First-principles data

Calculations on Bi3Se4 (space group C2/m, #12) with r2SCAN+rVV10 yield a B0 of 41 GPa.
With r2SCAN meta-GGA, we obtain for Cu2TiSn (space group P4/mmm, #123) a B0 of 124 GPa.
Calculations on C10H14CrN2NaO8 (space group C2/c) with r2SCAN+rVV10 yield a B0 of 22 GPa.
Calculations on ZnBeSe2 (space group I-42d) with r2SCAN meta-GGA yield a B0 of 72 GPa.
With r2SCAN+rVV10, we obtain for Rb5Te3 (space group I4/m, #87) a B0 of 16 GPa.
With r2SCAN meta-GGA, we obtain for WPd6Cu (space group P4/mmm, #123) a B0 of 207 GPa.
Calculations on In2ZrS3 (space group P21/m) with r2SCAN+rVV10 yield a B0 of 26 GPa.
Calculations on Mn3Ni (space group Fm-3m, #225) with r2SCAN meta-GGA yield a B0 of 111 GPa.
With r2SCAN meta-GGA, we obtain for Mg6PtAu2 (space group P-62m, #189) a B0 of 74 GPa.
Calculations on Co3ZnAl4 (space group P4/mmm, #123) with r2SCAN meta-GGA yield a B0 of 148 GPa.
Calculations on TiFeGe2 (space group Pbam, #55) with r2SCAN meta-GGA yield a B0 of 134 GPa.
With r2SCAN meta-GGA, we obtain for CaMgZn (space group P-62m, #189) a B0 of 38 GPa.
Calculations on Hf3Zr2Fe2 (space group C2/m) with r2SCAN meta-GGA yield a B0 of 111 GPa.
Calculations on CaPd2Ga5 (space group Immm, #71) with r2SCAN meta-GGA yield a B0 of 87 GPa.
With r2SCAN meta-GGA, we obtain for MnAu8In2 (space group Immm, #71) a B0 of 119 GPa.
Experiment gives Ag (Fm-3m) a bulk modulus of 104 GPa (fcc, 293 K, adiabatic). Calculations on silver (Ag) (space group Fm-3m, #225) with r2SCAN meta-GGA yield a B0 of 104 GPa.